Calculated properties

orthorhombic Zr4TiVN6 [Amm2, orthorhombic] by PET-OMat-S (machine-learned potential) => formation energy from the elements -1.56 eV atom⁻¹